First-principles data

ThAl3 [P63/mmc] / r2SCAN+rVV10 / transport spin polarization (negative if minority spins dominate): 0.0 % / root mean square Fermi velocity: 5.61 10⁵ m/s / lowest intraband plasma frequency over all polarization directions: 4.28 eV / ρ$_{0λ}$: 14.0 10⁻¹⁶ Ω m² / product of bulk resistivity and mean free path along the most favourable axis: 11.7 10⁻¹⁶ Ω m² / resistivity–mean free path product along the least favorable axis: 15.6 10⁻¹⁶ Ω m²
LaAuGa [I41md] / a learned potential, which relaxed it where DFT didn't / MLIP-relaxed volume: 23.90 Å3/atom / MLFF formation energy at the MLFF-optimized geometry: -0.770 eV atom⁻¹ / energy above the convex hull after relaxation with a machine-learned potential alone: 80 meV/atom